Simulation summary

*CH₃Cl → *CH₃ + *Cl on Mo₅Si₃(110) (Si-terminated) by harmonic transition-state theory on rev-vdW-DF2 (remark: this method missed its lab check on barriers) → log10 of the forward rate constant in s⁻¹ (200 °C) 10.5, log10 of the forward rate constant in s⁻¹ (300 °C) 11.1, log10 of the forward rate constant in s⁻¹ (400 °C) 11.5, log10 of the backward rate constant in s⁻¹ (300 °C, per site at unit coverages) -5.3, log10 of the reaction probability per collision from the gas (300 °C) -1.2
Re_5 on hydroxylated α-Al₂O₃(0001) (15.3 bridging OH nm⁻²), minimum-energy piled-up or vertical arrangement by r²SCAN+rVV10 → shortest Re-Re distance within the cluster 2.23 Å, shortest distance to a surface O atom 2.20 Å, net Bader charge on the cluster 0.07 e, net Hirshfeld spin moment on the cluster 2.9 μB, adhesion energy against the free cluster frozen in this shape (positive if bound) 3.92 eV
a free-standing (011) film of 12 cation layers cut from polar orthorhombic (Pca21) ZrO2, polar axis c, with 3 H2O taken up on each face and 1 × (H⁺ taken off on the positive face and H⁺ added on the negative face) per 38 Å² cell by r²SCAN+rVV10 (remark: not checked against measurements; the bare film is only metastable) → energy change from the bare film (per cell, taking up H2O, negative if favorable) -10.711 eV
amorphous phase of In-Ga-Zn-O with 3:2:1 cation stoichiometry, O atom (bonded to 2 In, 1 Ga and 1 Zn; 3.94 Å from the defect) at an O vacancy holding one H (charge -1; as H on metal; the missing O was bonded to 2 In, 1 Ga and 1 Zn; nearest metals Ga at 1.9 Å, Zn at 2.1 Å, In at 2.2 Å, In at 2.4 Å and In at 3.6 Å) by r2SCAN (remark: not checked against measurements; a learned potential made the glass; it may ionize in a larger cell; metals trap two of the electrons, and in HSE06 such forms are almost never as stable as charge +1; without the cell's charged background, about 0.2 eV higher per unit of positive charge; with the core hole its sign may differ) → initial-state O 1s binding-energy shift (relative to its element's mean in the defect-free film) 0.21 eV, initial-state O 1s binding-energy shift (relative to the same atom without the defect) -0.01 eV
AlN(10-10), with one NH2 on each top Al and one H on each top N, band of the wag of NH2 bonded to Al (the lower in wavenumber of 2 such; 2 modes per cell) at the reacting site before the step N-H* + N-Hf(NH2)3* → (N)2Hf(NH2)2* + NH3 (earlier: HfCl4 binds at N-H and loses Cl as HCl, then NH3 replaces the grafted group's Cl with NH2, releasing HCl (three times)), 0.9 nm² cell by r²SCAN+rVV10 → harmonic wavenumber of the band's lowest mode 601 cm-1, harmonic wavenumber of the band's highest mode 631 cm-1
a single Cr adatom at a B step (with a triangular microfacet) of Rh(111) by transition-state theory on PBEsol (remark: the same calculation in r2SCAN+rVV10 missed its lab check on barriers; the search for paths was incomplete; a saddle lies slightly off the traced path; the prefactor is assumed, and may be tenfold off) → rate per path of descending the step by exchange (25 °C) 1.2e+09 s⁻¹, rate per path of descending the step by exchange (100 °C) 5.5e+09 s⁻¹, rate per path of descending the step by exchange (250 °C) 3.2e+10 s⁻¹, rate per path of descending the step by exchange (400 °C) 8.6e+10 s⁻¹
alpha-quartz GeO₂, (Si_Ge–Si_Ge) defect complex, charge 0, C1 symmetry, local vibrational mode: the 12th highest of 16, in a phonon gap by r2SCAN → share of the mode's kinetic energy (on an O 1.63 Å from the defect's Si, the lower in share of 2 such) 0.03, share of the mode's kinetic energy (on a nearby Ge) 0.02
gaseous Si(iBu)F3, name: trifluoro(isobutyl)silane by CCSD(T)//ωB97X-D3(BJ) (remark: not checked against measurements; the ion is at best metastable) → anion vertical detachment energy 1.65 eV
Ca at the bcc Mo Σ3(110) twist grain boundary, 1 solute atom per 0.84 nm² by RPBE (remark: only its sign in r2SCAN was checked against measurements) → Rice-Wang change in the work of separation per solute atom (negative if embrittling) (solute left where the cleavage finds it) -3.14 eV
a single Ti adatom on Al(111) under 1.5% of biaxial compression by r²SCAN+rVV10 (remark: not checked against measurements) → hopping diffusion barrier in the easiest direction 0.135 eV
reaction SiH3CH3* → CH3* + SiH3* on Si-terminated CoSi2(111) precovered with 5.4 CH3 per nm², slab area 1.12 × 10⁻¹⁴ cm² per cell by rev-vdW-DF2 (remark: not checked against measurements; the surface itself rearranges; the layer rearranges into a lower form than its reference) → reaction energy (each species adsorbed separately) -0.82 eV
gas-phase reaction LaCp2(NEt2) → LaCp2 + NEt2 by a collision-limit estimate on ωB97M(2)//PBE0-D3(BJ) (remark: not checked against measurements) → log10 of an upper bound on the high-pressure rate constant in s⁻¹ (200 °C) -17.5, log10 of an upper bound on the high-pressure rate constant in s⁻¹ (300 °C) -10.9, log10 of an upper bound on the high-pressure rate constant in s⁻¹ (400 °C) -6.2
β-Si₃N₄(0001) with 6.0 NH₂ and 6.0 NH groups per nm², F-substituted at 4.0 NH₂ sites per nm², one impact of a neutral 25 eV Ar atom, incident along the normal, aimed at a point 0.1 Å from the highest Si atom, on a line that passes 0.54 Å from H 0.8 Å above the top and 0.95 Å from N at the top, slab at 0 K, at the moment of the greatest force on the projectile by r2SCAN (remark: not checked against measurements; one trajectory, not a mean) → potential energy (relative to the slab at rest and the projectile far away) 14.95 eV
Al₃Ta (space group I4/mmm, #139), D022 lattice held at a constant hydrostatic tension of 2 GPa and strained in tension along [100], other stresses relaxed, stress and strain counted from the hydrostatically loaded state by RPBE (remark: not checked against measurements; in r2SCAN an instability sets in before the peak) → ideal tensile strength (first peak of the true stress) 18.3 GPa, engineering tensile strain at the peak stress 13.8 %
O₂* dissociation to 2 O* on Ru(0001) + 1.3 hfac/nm², 1.59 nm² cell, hfac: hexafluoroacetylacetonate by optB88-vdW//rev-vdW-DF2 (remark: the same calculation in rev-vdW-DF2 missed its lab check on clean surfaces' barriers; no saddle was found on the path) → energy of the proposed path's top above the separately adsorbed products 4.02 eV
alpha-GaN, (Mg_Ga–Al_Ga) defect complex, charge -1, atom: Al with 4 N at 1.85 to 1.91 Å, part of the defect by PBEsol ΔSCF on r²SCAN geometries (remark: such values missed their lab check, which had only other elements) → core-level Al 2p binding-energy shift (relative to Al on Ga's site at charge 0) -0.51 eV
atomic Cl adsorbate on the Si termination of NiSi₂(111) after preadsorption of CH₂CHCH₂ to a surface density of 5.2 per nm², slab area 1.15 × 10⁻¹⁴ cm² per cell by rev-vdW-DF2 (remark: this method missed its lab check on clean surfaces; the surface itself rearranges; the layer has a lower arrangement that the search missed; the search may have missed a lower arrangement of the layer) → adsorption energy (negative if bound) -3.57 eV, change in adsorption energy from the clean surface (positive if weaker) 0.00 eV
the reaction PH* → H* + P* on Al/Ru-terminated RuAl(110) by rev-vdW-DF2 (remark: this method missed its lab check) → activation barrier from the adsorbed reactant 0.31 eV
As vacancy near the heterointerface of Al₀.₂₅Ga₀.₇₅As grown pseudomorphically on GaAs(001), 7.8 angstroms inside the Al₀.₂₅Ga₀.₇₅As from interface 2, at a site with 1 Al and 3 Ga bonds by HISS (remark: one site in one model; a metastable level in HSE06; not converged with the cell's size; the same calculation in HSE06 missed its lab check) → transition level above valence band of GaAs (-1/-2) 1.36 eV, transition level above valence band of GaAs (-2/-3) 1.30 eV
N-decorated O vacancy near the interface of amorphous HfO₂ on amorphous Al₂O₃, within non-crystalline Al₂O₃, 0.1 Å from interface no. 1 by HISS (remark: one site in one model; the glass itself may hold the carrier; the defect moves or rebonds away from this site; a nearby site is lower; a lower state of another sort isn't counted; includes a wider rearrangement of the stack; an unsure charge correction; its depth differs with its charge; the same calculation in HSE06 missed its lab check) → transition level above valence band of amorphous HfO2 (+5/+4) 0.87 eV
the reaction Co(CH2CHCH2)(CO)3* + H* → Co(CO)3* + CH3CHCH2* on Co(0001) by harmonic transition-state theory on RPBE//rev-vdW-DF2 (remark: a ligand is bound by another atom than usual) → log10 of the forward rate constant in s⁻¹ (200 °C, per site at unit coverages) 1.4, log10 of the forward rate constant in s⁻¹ (300 °C, per site at unit coverages) 3.6, log10 of the forward rate constant in s⁻¹ (400 °C, per site at unit coverages) 5.1, log10 of the backward rate constant in s⁻¹ (300 °C, per site at unit coverages) 0.0
atomic Ti adsorbed on Al-terminated γ-TiAl(110) precovered with 15.3 Al per nm², slab area 1.37 × 10⁻¹⁴ cm² per cell by optB88-vdW//rev-vdW-DF2 (remark: the same calculation in rev-vdW-DF2 missed its lab check on clean surfaces) → formation energy (against Ti(s)) 0.73 eV, change in adsorption energy from the clean surface (positive if weaker) 0.16 eV
Si-O bond rupture in Si(OH)₂F-OH by HF accompanied by HCl in aqueous solution, 3 extra explicit H2O, [preassociated etchant] = 1 M, associative mechanism by ωB97M-V/SMD//B3LYP-D4 (remark: this method missed its lab check) → Gibbs energy barrier at 25 °C (largest rise from the reactants or any minimum reached first) 43.8 kJ/mol, log10 of the Eyring rate per bond in s⁻¹ (25 °C, 1 mol/L of preassociated etchant) 5.1
amorphous InGaZnO₄ generated with a cooling rate of 270 K/ps, Zn atom (bonded to 3 O and 1 H; to 4 O without the defect; 1.73 Å from the defect) at an O vacancy holding one H (charge -1; as H on metal; the missing O was bonded to 1 In, 1 Ga and 2 Zn; nearest metals Ga at 1.7 Å, Zn at 1.9 Å, In at 2.1 Å, Zn at 2.2 Å and Zn at 3.4 Å) by LAK on r²SCAN geometries (remark: such values missed their lab check; a learned potential made the glass; metals trap two of the electrons, and in HSE06 such forms are almost never as stable as charge +1) → quadrupole coupling C_Q of ⁶⁷Zn 31.9 MHz
amorphous In-Zn-O with In:Zn = 5:1, O atom (bonded to 3 In and 1 Zn; 2.94 Å from the defect) at an O vacancy (charge 0; the missing O was bonded to 1 In and 2 Zn; nearest metals Zn at 1.6 Å, Zn at 1.6 Å, In at 1.8 Å, In at 3.1 Å and In at 3.6 Å) by r2SCAN (remark: such values missed their lab check; a learned potential made the glass) → quadrupole coupling C_Q of ¹⁷O 2.07 MHz, field-gradient asymmetry η 0.53
Ge-Ge bond oxidation by aqueous peracetic acid (Ge cluster model Ge(OH)₂F-GeH₃), with 3 extra water molecules treated explicitly, 1 mol L⁻¹ etchant, oxidation via a multistep mechanism by ωB97M-V/C-PCM//B3LYP-D4 (remark: this method missed its lab check; probably too high, as this functional overestimates saddles with a long O-O bond) → Gibbs energy of the third transition state relative to the separated reactants (Ge-O forms, Ge-Ge breaks and O-O breaks, 25 °C) 100.8 kJ/mol
h-BN-like ZnO with 16.7% Mn substitution on the cation sublattice, layers constrained to be planar, stress-free, Zn₄₀Mn₈O₄₈ SQS supercell, one configuration by LDA (remark: the same calculation in HSE06 missed its lab check; a structure has almost no gap, so the k-mesh may be too coarse) → computed band gap (counting any defect levels) 0.00 eV
O vacancy with added H near the interface of monoclinic HfO₂(001) on amorphous SiO₂, within non-crystalline SiO₂, 0.6 Å from interface no. 1 by r2SCAN (remark: one site in one model; its rebonding leaves an atom further out short of a bond; the same calculation in HSE06 missed its lab check) → transition level above valence band of monoclinic HfO2 (+1/-1) 4.02 eV
amorphous phase of In-Ga-Zn-O with 10:1:1 cation stoichiometry, In atom (bonded to 6 O; 4.00 Å from the defect) at an O vacancy with one H 3.3 Å away (charge -1; as H on metal; the missing O was bonded to 2 Ga and 1 Zn; the metals nearest to the vacant site are Ga at 1.6 Å, In at 2.0 Å, Ga at 2.2 Å, Zn at 3.3 Å and In at 3.7 Å) by LAK on r²SCAN geometries (remark: such values missed their lab check, which had only other elements; a learned potential made the glass; it may ionize in a larger cell; metals trap two of the electrons, and in HSE06 such forms are almost never as stable as charge +1; includes a lasting rearrangement of the glass) → quadrupole coupling C_Q of ¹¹⁵In -107 MHz
pristine TiN (100) facet, Cl atom (in Cl3Zr; bonded to Zr, and to Ti of the surface; one of 3 alike) of the adsorbed product of the step ZrCl4 → ZrCl3* + Cl*, coverage 0.86 × 10¹⁴ cm⁻² by RPBE ΔSCF on r²SCAN+rVV10 geometries (remark: not checked against measurements; the product may have lower forms) → core-level Cl 2p3/2 binding-energy shift (relative to Cl bonded to Zr in gaseous ZrCl4, after adding the adsorbate-free surface's work function) -3.75 eV
amorphous phase of In-Ga-Zn-O with 2:1:3 cation stoichiometry, Zn atom (bonded to 5 O at 2.00 to 2.17 Å), defect-free, melt-quenched sample 5 by r2SCAN (remark: such values missed their lab check; a learned potential made the glass) → quadrupole coupling C_Q of ⁶⁷Zn 17.6 MHz, field-gradient asymmetry η 0.08
amorphous SiO₂ surface with 4.1 OH groups per nm², band of the rock of CH3 bonded to C (mixed with the rock of CH3 bonded to N; one mode per cell) at the reacting site after the step (O)2Hf(NEtMe)2* + H2O → (O)2Hf(NEtMe)(OH)* + HNEtMe (earlier: Hf(NEtMe)4 binds at O-H and loses NEtMe as HNEtMe, then the grafted group loses NEtMe as HNEtMe to another O-H), computational cell 1.5 nm² in area by PBEsol (remark: such values missed their lab check in r2SCAN+rVV10; one small patch, and a learned potential made the glass; the product may have lower forms) → harmonic wavenumber 1057 cm-1